- bare Cu(111) surface, tricarbonyl(1,3-cyclohexadiene)ruthenium adsorbed on a full inhibitor layer of aniline (bound by aniline → C6H6N* + ½ H2; 5.4 per nm²), less one molecule per cell,, 1.48 nm² supercell: r²SCAN+rVV10 (remark: not checked against measurements) adsorption energy for molecular (undissociated) adsorption, negative if favorable -0.51 eV
- Si(100)-(2×1) surface with one OH and one H per dimer and all OH groups aligned on one side of the row, reaction O-H* + Hf(MeCp)2Me(OMe) → O-Hf(MeCp)2Me* + MeOH (Hf(MeCp)2Me(OMe) = methoxo(methyl)bis(methylcyclopentadienyl)hafnium), 1.18 nm² supercell: r²SCAN+rVV10 (remark: this method missed its lab check on barriers) activation energy from the adsorbed state 0.50 eV, transition-state level, with the zero of energy at the separated reactants -0.56 eV
- clean TiC(100) surface, reaction MoOCl4 → MoCl4* + O*, 1.21 nm² supercell: optB88-vdW//r²SCAN+rVV10 (remark: not checked against measurements) reaction energy to the adsorbed products relative to the separated reactants (annealed surface) -4.07 eV
- NiSi(010) without adsorbates, in the Pnma convention that takes b as the shortest axis, reaction Ru(dmbd)(CO)3 → Ru(dmbd)(CO)2* + CO* (Ru(dmbd)(CO)3 = tricarbonyl(2,3-dimethylbutadiene)ruthenium), 1.13 nm² supercell: optB88-vdW//r²SCAN+rVV10 (remark: r2SCAN+rVV10 missed its lab check on barriers; a lower, reacted state exists; includes a rearrangement of the surface; the slab has a lower form) activation energy from the adsorbed state 0.44 eV
- rutile SnO2(110), hydroxylated (terminal OH: 4.7 nm⁻², bridging OH: 4.7 nm⁻²), reaction O-H* + HfCl4 → O-HfCl3* + HCl, 1.29 nm² supercell: r²SCAN+rVV10 (remark: sensitive to the slab's thickness) Bader charge of the reacting O atom at the transition state -1.29 e, Bader charge of the reacting H atom at the transition state 0.58 e, Bader charge of the reacting Hf atom at the transition state 2.56 e, Bader charge of the reacting Cl atom at the transition state -0.70 e
- a-HfO2 (6.7 OH/nm²), trimethylindium adsorbed on a full inhibitor layer of aniline (bound by aniline + OH* → C6H6N* + H2O; 4.2 per nm²), supercell area 1.19 nm², p_gas = 10 Pa: transition-state theory on rev-vdW-DF2//r²SCAN+rVV10 (remark: not checked against measurements; one patch of a glass that a learned potential made; with estimated vibrations) log10 θ_mol,eq (fractional, non-reactive) at 250 °C -8.0
- bare Ru(10-10), bis(ethylcyclopentadienyl)ruthenium adsorbed, 0.92 nm² cell: rev-vdW-DF2//r²SCAN+rVV10 (remark: this method missed its lab check on desorption; crowded by its periodic images; its electronic state is in doubt; r2SCAN+rVV10's magnetism here may be an artefact; the adsorbed molecule has a nearly broken bond) adsorption energy for molecular (undissociated) adsorption, negative if favorable -3.55 eV
- amorphous MoO3 surface bearing 4.1 OH groups per square nanometer, a model of the native oxide on Mo metal, MoO2Cl2 adsorbed on a full inhibitor layer of bis(dimethylamino)dimethylsilane (bound by SiMe2(NMe2)2 + H* → SiC4H12N* + C2H7N; 2.0 per nm²), less one molecule per cell,, 1.46 nm² supercell: HSE06-D3(BJ)//r²SCAN+rVV10 (remark: not checked against measurements; one patch of a glass that a learned potential made) adsorption energy for molecular (undissociated) adsorption, negative if favorable -0.83 eV
- bare Mo(110) surface, reaction MoF6 → MoF4* + F* + F* at a full inhibitor layer of bis(dimethylamino)dimethylsilane (bound by SiMe2(NMe2)2 → SiC6H17N2* + ½ H2; 2.0 per nm²), less one molecule per cell,, supercell area 1.54 nm², p_gas = 10 Pa: transition-state theory on r²SCAN+rVV10 (remark: not checked against measurements; an upper limit; with estimated vibrations) log10 of the reaction probability per impingement at T = 400 °C 0.0
- bare W(110), reaction Si(OH)(OtBu)3 → Si(OtBu)3* + OH* (Si(OH)(OtBu)3 = tris(tert-butoxy)(hydroxy)silane) at a full inhibitor layer of butanethiol (bound by BuSH → C4H9S* + ½ H2; 6.1 per nm²), 1.48 nm² cell, gas at 10 Pa: transition-state theory on optB88-vdW//r²SCAN+rVV10 (remark: not checked against measurements; a surface atom is drawn up, over an unknown barrier; from a constrained structure, not a true saddle; its electronic state is in doubt; the final products' energy is unknown; with estimated vibrations) base-10 logarithm of the per-site net rate in s⁻¹ at 150 °C, assuming no competing reactions -111.4, base-10 logarithm of the per-site net rate in s⁻¹ at 250 °C, assuming no competing reactions -90.9, base-10 logarithm of the per-site net rate in s⁻¹ at 350 °C, assuming no competing reactions -77.0
- clean NiAl(110) surface, reaction C4H9S* → C4H9* + S* at a full inhibitor layer of butanethiol (bound by BuSH → C4H9S* + ½ H2; 6.5 per nm²), 0.92 nm² supercell: transition-state theory on r²SCAN+rVV10 (remark: this method missed its lab check on layers' densities and losses; the products may lie far above their lowest places; with estimated vibrations) log10(k_−1/s⁻¹) for the reverse step at 250 °C 9.6
- Si0.5Ge0.5(100) surface with each dimer's Si bearing OH and its Ge bearing H, on alternate sides of the dimer row, inhibitor layer of (dimethylamino)trimethylsilane (bound by SiMe3(NMe2) + H* → SiC3H9* + C2H7N), 1.22 nm² supercell: ωB97M-V//r²SCAN+rVV10 (remark: r2SCAN+rVV10 missed its lab check on layers' densities and losses) mean reaction energy of the molecules added between 0 and 0.8 per nm² -1.12 eV
- amorphous Ta2O5 with 4.7 OH per nm², carrying the product of O-H* + MoOF4 → O-MoOF3* + HF, reaction MoOF3* + H2 → MoHOF2* + HF, 1.27 nm² cell, gas at 10 Pa: transition-state theory on HSE06-D3(BJ)//r²SCAN+rVV10 (remark: not checked against measurements; an unconfirmed saddle; one patch of a glass that a learned potential made; the precursor's own reaction is doubtful; the slab has a lower form; with estimated vibrations) base-10 logarithm of the per-site net rate in s⁻¹ at 150 °C, assuming no competing reactions -11.0, base-10 logarithm of the per-site net rate in s⁻¹ at 250 °C, assuming no competing reactions -8.3, base-10 logarithm of the per-site net rate in s⁻¹ at 350 °C, assuming no competing reactions -6.5, base-10 logarithm of the per-site net rate in s⁻¹ at 450 °C, assuming no competing reactions -5.2
- amorphous WO3 (OH coverage 4.1 nm⁻²) as native tungsten oxide, functionalized via O-H* + MoOCl4 → O-MoOCl3* + HCl, H2 adsorbed, 1.46 nm² supercell: HSE06-D3(BJ)//r²SCAN+rVV10 (remark: not checked against measurements; one patch of a glass that a learned potential made; the precursor's own reaction is doubtful; the reference surface relaxed to a lower form) adsorption energy for molecular (undissociated) adsorption, negative if favorable -0.13 eV
- clean TiN(100) surface, reaction [C2H4S2]H* + MoO2Cl2 → [C2H4S2]MoO2Cl* + HCl at a full inhibitor layer of 1,2-ethanedithiol (bound by ethanedithiol → C2H5S2* + ½ H2; 3.4 per nm²), 1.78 nm² supercell: rev-vdW-DF2//r²SCAN+rVV10 (remark: not checked against measurements; a higher saddle may lie on the way; an unconfirmed saddle; the reference layer relaxed to a lower form) transition-state level, with the zero of energy at the separated reactants -0.91 eV, activation energy from the adsorbed state 0.79 eV
- θ-TaN(0001) with a complete NH layer occupying the sites of the next N layer, reaction N-H* + Ru(EtCp)2 → N-Ru(EtCp)* + EtCpH (Ru(EtCp)2 = bis(ethylcyclopentadienyl)ruthenium), supercell area 0.89 nm², p_gas = 10 Pa: transition-state theory on optB88-vdW//r²SCAN+rVV10 (remark: r2SCAN+rVV10 missed its lab check on sticking probabilities; a structure isn't fully relaxed; crowded by its periodic images; its electronic state is in doubt) Arrhenius activation energy Ea with the adsorbed state as initial state, T = 250 °C 3.16 eV, log10 of the first-order rate constant for reaction of the adsorbed species, in s⁻¹, at 250 °C -16.6, log10(k_−1/s⁻¹) for the reverse step at 250 °C -2.8, log10 of the reaction probability per impingement at T = 250 °C -23.7
- a-Al2O3 (7.2 OH/nm²), reaction O-[C3H9Si]* + InMe3 → O-InMe2* + [C3H9Si]Me (InMe3 = trimethylindium) at a full inhibitor layer of (dimethylamino)trimethylsilane (bound by SiMe3(NMe2) + H* → SiC3H9* + C2H7N; 2.7 per nm²), less one molecule per cell,, supercell area 1.11 nm², p_gas = 10 Pa: transition-state theory on optB88-vdW//r²SCAN+rVV10 (remark: not checked against measurements; one patch of a glass that a learned potential made; the slab has a lower form; with estimated vibrations) base-10 logarithm of the per-site net rate in s⁻¹ at 150 °C, assuming no competing reactions -25.1, base-10 logarithm of the per-site net rate in s⁻¹ at 250 °C, assuming no competing reactions -20.5, base-10 logarithm of the per-site net rate in s⁻¹ at 350 °C, assuming no competing reactions -17.6
- bare Co(0001) surface, reaction MoO2Cl2 → MoOCl2* + O* at a full inhibitor layer of butylphosphonic acid (bound by BuPO3H2 → PC4H10O3* + ½ H2; 5.4 per nm²), supercell area 1.47 nm², p_gas = 10 Pa: transition-state theory on r²SCAN+rVV10 (remark: not checked against measurements; a higher saddle may lie on the way; an unconfirmed saddle; the inhibitors move aside, over an unknown barrier; the top may be a constrained point on the way into the layer; with estimated vibrations) Arrhenius activation energy Ea with the adsorbed state as initial state, T = 400 °C 2.73 eV, log₁₀ of the Arrhenius prefactor for the surface reaction starting from the adsorbed state, in s⁻¹, at 400 °C 12.4, log10 of the first-order rate constant for reaction of the adsorbed species, in s⁻¹, at 400 °C -8.0, log10(k_−1/s⁻¹) for the reverse step at 400 °C 0.1, log10(forward TOF / s⁻¹) at 400 °C, without the back reaction -18.3
- β-Si3N4(0001) with 6.0 OH and 6.0 NH per nm², carrying the product of O-H* + Ru(PhEt)(Et-chd) → O-Ru(PhEt)(Et-chd·H)*, H2 adsorbed, 1.50 nm² supercell: transition-state theory on optB88-vdW//r²SCAN+rVV10 (remark: not checked against measurements; the slab has a lower form) Arrhenius Ea for molecular desorption at 250 °C 0.04 eV, decadic logarithm of the molecular desorption rate constant in s⁻¹ at 150 °C 12.3, decadic logarithm of the molecular desorption rate constant in s⁻¹ at 250 °C 12.4, decadic logarithm of the molecular desorption rate constant in s⁻¹ at 350 °C 12.4, decadic logarithm of the molecular desorption rate constant in s⁻¹ at 450 °C 12.5
- methylated amorphous SiO2 (a model of SiOCH), with 2.8 Si-CH3 and 1.4 OH per nm², carrying the product of O-H* + Mo(C6H6)2 → O-Mo(C6H6)(C6H6·H)*, reaction Mo(C6H6)(C6H6·H)* + H2 → Mo(C6H6·H)(H2)* + C6H6 (with the co-reactant's H-H bond parted), 1.45 nm² supercell: r²SCAN+rVV10 (remark: one patch of a glass that a learned potential made; the slab may have a lower form) dTS(Mo–H) of the bond formed in the reaction 2.49 Å, smallest of the 6 scissile molybdenum–carbon bond distances at the transition state 2.28 Å, longest of the 6 scissile Mo–C bond lengths in the TS geometry 3.04 Å, lower bound on ν_imag of the transition state 79 cm^-1, zero-point energy correction to the transition-state energy relative to the separated reactants 0.08 eV
- w-CoO(0001) with a bridging OH density of 5.7 × 10¹⁴ cm⁻² (Co native oxide model), reaction MoO2Cl2 → MoO2Cl* + Cl* at a full inhibitor layer of butylphosphonic acid (bound by BuPO3H2 → PC4H10O3* + H*; 2.8 per nm²), 1.40 nm² supercell: r²SCAN+rVV10 (remark: not checked against measurements) transition-state level, with the zero of energy at the separated reactants -0.01 eV, activation energy from the adsorbed state 1.13 eV, increase in TS energy caused by the inhibitor, relative to the uninhibited surface, each at its best site 2.47 eV, reaction energy to the adsorbed products, relative to the separated reactants -0.83 eV